Calculated properties

compound  symmetry  system  method  remark  highest phonon wavenumber at q = 0 (without LO–TO splitting) [cm-1]
In1 N8 Sc4 Y3  #47  -  PET-OMat-S (machine-learned potential)  without LO-TO splitting  634
cubic perovskite BaMoO3  #221  at 2 GPa  PBE  without LO-TO splitting  538
B1 Ga1 P2  #115  -  PBE  without LO-TO splitting  663
RbSnF3  Pm-3m  on the lattice of CsSnF3  PBE  without LO-TO splitting  110
ordered Bi2Se0.75S0.25  #156  -  GFN1-xTB (tight binding)  doubtful: it relaxed to a cell whose proportions differ from the given one's by over 8%; without LO-TO splitting  247
IrPt3Al4  Pm  -  PET-OMat-S (machine-learned potential)  without LO-TO splitting  309
Ir2 Ta1 W1  #123  -  PBEsol  without LO-TO splitting  190
Al1 Ga1 S3  #8  -  SevenNet-0+D3(BJ) (machine-learned potential)  without LO-TO splitting  444